DFT results

Compound; Space group; Functional; Remark; Result
tetragonal intermetallic AgIrZn2; I-4m2, #119; r2SCAN-L; -; "density of states within about 0.2 eV of the Fermi energy 0.447 states/eV per atom; mean magnitude of the group velocity on the Fermi surface 6.002 10⁵ m/s"
trigonal BaMgSbH; P3m1, #156; DFT-r2SCAN; -; electron band mass 0.34 m_0
WRh2Cu; Fmmm; rVV10; -; density of states within about 0.4 eV of the Fermi energy 0.496 states/eV per atom
trigonal lanthanum gold magnesium antimonide LaAuMgSb2; P3m1, #156; DFT-HSE06; doubtful: the gap is so narrow that the bands may be inverted; electron band mass 0.47 m_0